DFT results

When the point defect W_{Sb} in stibnite Sb₂S₃ in Pnma (4c Wyckoff site, 5 S neighbors, mean distance 2.70 Å) is calculated with HSE, the d_min(W–S), q = 0 is 2.42 angstrom, the off-center displacement of W (charge state 0) is 0.26 angstrom, the d_min(W–S), q = -2 is 2.43 angstrom and the off-center displacement of W (charge state -2) is 0.28 angstrom.